Calculated properties

DFT-PBE predicts that a Mn dopant on a Cr site (Mn_Cr) in hexagonal LaCrGe3 in P63/mmc (16.7% Mn-doped) has a lattice constant a of 6.214 Å, a lattice constant c of 5.724 Å, a mean distance from the doped site to its 6 nearest neighbours of 2.495 Å and a change in volume per atom of -0.481 %. DFT-PBEsol predicts that hexagonal Na3Ba3BiP2 in P-6 has a hole mass (harmonic mean over directions) of 0.225 m_e, a shear modulus (Hill average) of 19.99 GPa, a Young's modulus (Hill average) of 49.61 GPa, a highest zone-centre vibration of the computed cell of 185.5 cm⁻¹, an energy of mixing from NaBaP and NaBaBi in the P-62m structure of 27.62 meV/atom and a Poisson's ratio (Hill average) of 0.241. DFT (LDA) predicts that a rhombohedral InAlO3(11-20) slab in R3m (8.1 Å thick layer) (remark: doubtful: it includes the strain energy of another functional's geometry) has a surface energy of 1.62 J/m2. DFT-PBE gives a trigonal Hf2TiCN2(10-10) slab in P-3m1 (11.0 Å thick layer) a mean distance to the nearest neighbour of 2.117 Å, a distance between the film's outermost nuclei of 9.801 Å and a shortest distance between two atoms of 1.920 Å. DFT-PBEsol gives the (0001) surface of α-quartz SiO2 in P3121 (10.9 Å film) an ionization energy of 8.39 eV. In the lab, SiO2 (amorphous) shows an ionisation energy of 9.4 eV. PET-OMat-S (machine-learned potential) gives monoclinic ordered W0.5Mo0.5N in Cm a shear modulus (Hill average) of 221.4 GPa and a Young's modulus (Hill average) of 548.7 GPa. DFT-PBEsol predicts that a hexagonal Zr4AlPb(11-20) slab in P-6m2 (5.0 Å thick layer) has a calculated band gap of 0.00 eV. LAK gives trigonal CaZrO3 in P3m1 (remark: doubtful) a mean electron mass of 1.24 m_e. DFT-PBE predicts that an orthorhombic Ag2PdO2(0 1 0) slab in Immm (9.1 Å thick layer) has a surface energy of 0.69 J/m2. DFT (LDA) gives a trigonal MnFePt(11-20) slab in P3m1 (3.9 Å thick layer) (remark: doubtful) a work function of 5.22 eV. DFT-PBEsol predicts that a neutral missing Al atom (V_Al) (site 3 of 3) in rhombohedral Al3BAs4 in R3m (32-atom supercell) has a mean outward shift of the defect site's first shell of neighbours of -0.282 Å and a largest shift of a host atom of 0.288 Å. HSE06@PBE predicts that a ferroelectric orthorhombic HfO2(1 0 0) slab (5.3 Å thick layer) has a calculated band gap of 5.91 eV. As measured, bulk HfO2 (phase not stated) has a band gap of 5.5 eV (bulk).